## tetragonal Pd₂AgHg (P4/mmm, tetragonal)
the Boltzmann equation for a metal (on r2SCAN's electron-phonon coupling, with PBEsol's spin-orbit correction) results
mean free path of electrons at 300 K in r2SCAN, with any correction for spin-orbit coupling: 45.0 nm
phonon-limited resistivity at 300 K in r2SCAN, with any correction for spin-orbit coupling: 3.26 μΩ cm
resistivity at 300 K of a square wire 8 nm wide in r2SCAN, with any correction for spin-orbit coupling: 18.3 μΩ cm
Drude lifetime of the electrons at 300 K: 41.7 fs
ratio of the highest to the lowest resistivity by direction in r2SCAN, with any correction for spin-orbit coupling: 1.49
phonon-limited resistivity at 300 K along the best direction in r2SCAN, with any correction for spin-orbit coupling: 2.54 μΩ cm

## tetragonal Sc₅GaS₄ (I4/m, tetragonal)
phonons alone in r2SCAN, at 300 K results
mean free path of electrons at 300 K in r2SCAN, with any correction for spin-orbit coupling: 7.5 nm
phonon-limited resistivity at 300 K in r2SCAN, with any correction for spin-orbit coupling: 26.36 μΩ cm

## Sc2ZrN3 (I4/mmm)
phonons alone in r2SCAN, at 300 K results
mean free path of electrons at 300 K in r2SCAN, with any correction for spin-orbit coupling: 13.6 nm
phonon-limited resistivity at 300 K in r2SCAN, with any correction for spin-orbit coupling: 11.10 μΩ cm

## rhombohedral ScZr₃Ru₄ (R3̄m, rhombohedral)
phonons alone in r2SCAN, at 300 K results
mean free path of electrons at 300 K in r2SCAN, with any correction for spin-orbit coupling: 38.7 nm
phonon-limited resistivity at 300 K in r2SCAN, with any correction for spin-orbit coupling: 4.18 μΩ cm

## CaAg2Si2 (Pmma)
phonons alone in r2SCAN, at 300 K results
mean free path of electrons at 300 K in r2SCAN, with any correction for spin-orbit coupling: 9.1 nm
phonon-limited resistivity at 300 K: 20.04 μΩ cm

## Hf6Al7 (R-3m)
the Boltzmann equation for a metal (on r2SCAN's electron-phonon coupling, with PBEsol's spin-orbit correction) results
mean free path of electrons at 300 K in r2SCAN, with any correction for spin-orbit coupling: 7.7 nm
phonon-limited resistivity at 300 K: 47.73 μΩ cm
resistivity at 300 K of a square wire 8 nm wide in r2SCAN, with any correction for spin-orbit coupling: 69.1 μΩ cm
Drude lifetime of the electrons at 300 K in r2SCAN, with any correction for spin-orbit coupling: 19.4 fs
ratio of the highest to the lowest resistivity by direction in r2SCAN, with any correction for spin-orbit coupling: 1.42
phonon-limited resistivity at 300 K along the best direction in r2SCAN, with any correction for spin-orbit coupling: 38.31 μΩ cm

## hexagonal Mg₂Cu₃Zn (P6₃/mmc, hexagonal)
phonons alone in r2SCAN, at 300 K results
mean free path of electrons at 300 K in r2SCAN, with any correction for spin-orbit coupling: 14.3 nm
phonon-limited resistivity at 300 K: 8.40 μΩ cm

## cubic Zr₃Al₃N (Fd3̄m, cubic)
phonons alone in r2SCAN, at 300 K results
mean free path of electrons at 300 K in r2SCAN, with any correction for spin-orbit coupling: 3.9 nm
phonon-limited resistivity at 300 K in r2SCAN, with any correction for spin-orbit coupling: 74.17 μΩ cm

## rhombohedral Sc₄N₃ (R3̄m, rhombohedral)
phonons alone in r2SCAN, at 300 K results
mean free path of electrons at 300 K in r2SCAN, with any correction for spin-orbit coupling: 12.0 nm
phonon-limited resistivity at 300 K in r2SCAN, with any correction for spin-orbit coupling: 23.16 μΩ cm

## cubic Co₂PdTe₄ (Fd3̄m, cubic)
the Boltzmann equation for a metal (on r2SCAN's electron-phonon coupling, with PBEsol's spin-orbit correction) results
mean free path of electrons at 300 K in r2SCAN, with any correction for spin-orbit coupling: 7.5 nm
phonon-limited resistivity at 300 K in r2SCAN, with any correction for spin-orbit coupling: 64.29 μΩ cm
resistivity at 300 K of a square wire 8 nm wide in r2SCAN, with any correction for spin-orbit coupling: 108.2 μΩ cm
Drude lifetime of the electrons at 300 K: 13.6 fs
ratio of the highest to the lowest resistivity by direction in r2SCAN, with any correction for spin-orbit coupling: 1.00
phonon-limited resistivity at 300 K along the best direction in r2SCAN, with any correction for spin-orbit coupling: 64.29 μΩ cm

## orthorhombic Ta₅W₄B₂ (Cmmm, orthorhombic)
the Boltzmann equation for a metal (on r2SCAN's electron-phonon coupling, with PBEsol's spin-orbit correction) results
mean free path of electrons at 300 K in r2SCAN, with any correction for spin-orbit coupling: 16.6 nm
phonon-limited resistivity at 300 K in r2SCAN, with any correction for spin-orbit coupling: 8.99 μΩ cm
resistivity at 300 K of a square wire 8 nm wide in r2SCAN, with any correction for spin-orbit coupling: 17.9 μΩ cm
Drude lifetime of the electrons at 300 K in r2SCAN, with any correction for spin-orbit coupling: 21.7 fs
ratio of the highest to the lowest resistivity by direction: 3.81
phonon-limited resistivity at 300 K along the best direction: 6.57 μΩ cm

## orthorhombic Sc₄As₃Se (Cmmm, orthorhombic)
phonons alone in r2SCAN, at 300 K results
mean free path of electrons at 300 K in r2SCAN, with any correction for spin-orbit coupling: 14.3 nm
phonon-limited resistivity at 300 K: 16.48 μΩ cm

## trigonal CaSc₄B₄ON₂ (P3m1, trigonal)
phonons alone in r2SCAN, at 300 K results
mean free path of electrons at 300 K in r2SCAN, with any correction for spin-orbit coupling: 13.9 nm
phonon-limited resistivity at 300 K in r2SCAN, with any correction for spin-orbit coupling: 23.38 μΩ cm

## Hf2ZrO (Cc)
the Boltzmann equation for a metal (on r2SCAN's electron-phonon coupling, with PBEsol's spin-orbit correction) results
mean free path of electrons at 300 K in r2SCAN, with any correction for spin-orbit coupling: 6.9 nm
phonon-limited resistivity at 300 K: 58.43 μΩ cm
resistivity at 300 K of a square wire 8 nm wide in r2SCAN, with any correction for spin-orbit coupling: 55.2 μΩ cm
Drude lifetime of the electrons at 300 K in r2SCAN, with any correction for spin-orbit coupling: 20.3 fs
ratio of the highest to the lowest resistivity by direction in r2SCAN, with any correction for spin-orbit coupling: 2.48
phonon-limited resistivity at 300 K along the best direction in r2SCAN, with any correction for spin-orbit coupling: 35.52 μΩ cm

## ScHfN2 (I41/amd)
the Boltzmann equation for a metal (on r2SCAN's electron-phonon coupling, with PBEsol's spin-orbit correction) results
mean free path of electrons at 300 K in r2SCAN, with any correction for spin-orbit coupling: 9.6 nm
phonon-limited resistivity at 300 K: 11.32 μΩ cm
resistivity at 300 K of a square wire 8 nm wide in r2SCAN, with any correction for spin-orbit coupling: 19.9 μΩ cm
Drude lifetime of the electrons at 300 K in r2SCAN, with any correction for spin-orbit coupling: 9.5 fs
ratio of the highest to the lowest resistivity by direction in r2SCAN, with any correction for spin-orbit coupling: 1.19
phonon-limited resistivity at 300 K along the best direction in r2SCAN, with any correction for spin-orbit coupling: 10.72 μΩ cm

## hexagonal CaTaB₄ (P6/mmm, hexagonal)
the Boltzmann equation for a metal (on r2SCAN's electron-phonon coupling, with PBEsol's spin-orbit correction) results
mean free path of electrons at 300 K in r2SCAN, with any correction for spin-orbit coupling: 8.1 nm
phonon-limited resistivity at 300 K: 18.91 μΩ cm
resistivity at 300 K of a square wire 8 nm wide in r2SCAN, with any correction for spin-orbit coupling: 27.4 μΩ cm
Drude lifetime of the electrons at 300 K in r2SCAN, with any correction for spin-orbit coupling: 12.6 fs
ratio of the highest to the lowest resistivity by direction in r2SCAN, with any correction for spin-orbit coupling: 2.22
phonon-limited resistivity at 300 K along the best direction in r2SCAN, with any correction for spin-orbit coupling: 15.45 μΩ cm